Q: What does PBE+D3(BJ) give for monoclinic AsPS3 [P21/c]?
A: The hole eff. mass (directional harmonic avg.) is 1.142 mₑ.

Task: estimate the PBE result for Pb2HfTiO6 [I4/m] (remark: doubtful).
Answer: hole eff. mass (directional harmonic avg.) 0.733 mₑ

Q: What does PBE give for triclinic ordered YGaAl0.5In0.5N3 [P1]?
A: The hole eff. mass (directional harmonic avg.) is 1.543 mₑ, the polycrystalline shear modulus in the Voigt-Reuss-Hill approximation is 55.16 GPa, the isotropic Young's modulus in the Voigt–Reuss–Hill (VRH) scheme is 146.5 GPa, the ω_max(Γ) of the simulation cell is 665.5 cm⁻¹ and the enthalpy of mixing ΔH_mix from the Cc end members YGaAlN3 and YGaInN3 is 15.55 meV per atom.

Q: What does PBE give for monoclinic Mg2ZnCd3O6 [Cm]?
A: The hole eff. mass (directional harmonic avg.) is 0.492 mₑ.

Q: What does LDA give for a sheet of SnGeSSe [Pmc21] (2 layers)?
A: The hole eff. mass (directional harmonic avg.) is 0.498 mₑ.

Task: estimate the r2SCAN+D3(BJ) result for orthorhombic Mg2BiSb3O12 [Cmm2].
Answer: hole eff. mass (directional harmonic avg.) 1.558 mₑ and enthalpy of mixing ΔH_mix from the P42/mnm end members MgBi2O6 and MgSb2O6 4.009 meV per atom

Q: What does r²SCAN give for ZnInAlO4 [Imma]?
A: The hole eff. mass (directional harmonic avg.) is 1.552 mₑ.

Q: What does PBEsol give for InGa5P3SbAs2 [Pm] (remark: doubtful: the gap is so narrow that the bands may be inverted)?
A: The hole eff. mass (directional harmonic avg.) is 0.088 mₑ.

Task: estimate the PBE+D3(BJ) result for BiSbS2Te [Cm] (remark: doubtful).
Answer: hole eff. mass (directional harmonic avg.) 0.427 mₑ

Q: What does TPSS give for Y4Hf2TiSnO14 [C2/m]?
A: The hole eff. mass (directional harmonic avg.) is 1.093 mₑ and the enthalpy of mixing ΔH_mix from the R-3m end members Y4Ti3SnO14 and Y4Hf3SnO14 is 1.419 meV per atom.

Q: What does PBEsol give for antiferrodistortive strontium titanate (remark: doubtful)?
A: The hole eff. mass (directional harmonic avg.) is 1.498 mₑ.

Q: What does GLLB-SC give for monoclinic ordered Zn0.5Cd0.5S0.75Se0.25 [Cm]?
A: The hole eff. mass (directional harmonic avg.) is 0.442 mₑ.

Task: estimate the PBE+D3(BJ) result for monoclinic ordered Hf0.5Zr0.5Cl4 [P2] (remark: doubtful).
Answer: hole eff. mass (directional harmonic avg.) 1.992 mₑ

Q: What does GLLB-SC give for a 2D sheet of monoclinic HfSnSe4 [C2/m] (1L nanosheet)?
A: The hole eff. mass (directional harmonic avg.) is 0.309 mₑ.

Q: What does LDA give for a sheet of 2H-SnS2 [P-3m1] (2 layers)?
A: The hole eff. mass (directional harmonic avg.) is 0.412 mₑ.

Q: What does WC give for LaY5Nb2O14 [C2/m]?
A: The hole eff. mass (directional harmonic avg.) is 1.950 mₑ.

Q: What does r2SCAN+rVV10 give for a 2D sheet of monoclinic Sn2GeZnO4 [Pm] (1L nanosheet)?
A: The hole eff. mass (directional harmonic avg.) is 4.704 mₑ.

Q: What does mBJ give for monoclinic LaLu5Al2O12 [Cm] (remark: doubtful)?
A: The hole eff. mass (directional harmonic avg.) is 2.671 mₑ.

Task: estimate the PBE+D3 result for tetragonal sodium thioarsenate (Na3AsS4) [P-421c].
Answer: hole eff. mass (directional harmonic avg.) 0.967 mₑ

Task: estimate the PBEsol result for Li2SeO4 [P21/c] (remark: doubtful).
Answer: hole eff. mass (directional harmonic avg.) 8.546 mₑ

Task: estimate the LDA result for monoclinic GeBiSbTe4 [P21/m].
Answer: hole eff. mass (directional harmonic avg.) 0.066 mₑ

Task: estimate the PBEsol result for a sheet of HgSbSeS2.
Answer: hole eff. mass (directional harmonic avg.) 0.472 mₑ and mixing energy relative to isostructural HgSbS3 and HgSbSe3 sheets 5.998 meV per atom

Task: estimate the PBE result for monoclinic Ca4CTeI2 [C2/m].
Answer: hole eff. mass (directional harmonic avg.) 1.895 mₑ, polycrystalline shear modulus in the Voigt-Reuss-Hill approximation 17.71 GPa, isotropic Young's modulus in the Voigt–Reuss–Hill (VRH) scheme 43.48 GPa, Poisson's ratio from the Hill-averaged bulk and shear moduli 0.227 and isotropic aggregate VP 3.627 km/s

Q: What does PBE+D3(BJ) give for ScNbN2Br2 [Pmm2] (remark: doubtful)?
A: The hole eff. mass (directional harmonic avg.) is 0.424 mₑ.